With B3LYP-D4/C-PCM with 12 explicit outer waters, we obtain for the aqueous [MoO2(C7H4O3)(OH)(H2O)]⁻ ion (octahedral, singlet, ligand bound by 1 carboxyl O and 1 phenolic O; ligand, in any protonation state: salicylate) an average molybdenum–phenolic O bond length of 2.043 angstrom, a mean molybdenum–carboxyl oxygen bond length of 2.046 angstrom, an average Mo=O bond length of 1.716 angstrom, a mean Mo–O(hydroxo) distance of 1.926 angstrom, an average Mo–OH₂ bond length of 2.413 angstrom and a hydrogen-bond number NHB (donor: solute, acceptor: outer waters) of 3.